Simulation summary

Formula & Symmetry & Method & Voigt–Reuss–Hill shear modulus [GPa] & Hill Young's modulus EH [GPa] & Single-crystal elastic constant C11 [GPa] & Single-crystal elastic constant C12 [GPa] & Single-crystal elastic constant C44 [GPa] \\
\hline
GeTiO3 & Pm-3m & PBEsol & 88.73 & 231.4 & 344.1 & 123.2 & 76.59 \\